Simulation summary

PBEsol predicts that NiCu3 (space group Pmmm) (remark: doubtful) has a density of states within about 0.2 eV of the Fermi energy of 0.533 states/eV per atom.
PBEsol predicts that a (100) thin film of LaSbTe (about 9 Å thick, orientation given in the ordered crystal's axes, with phosphorus in place of the outermost tellurium) has a density of states within about 0.2 eV of the Fermi energy of 0.619 states/eV per atom.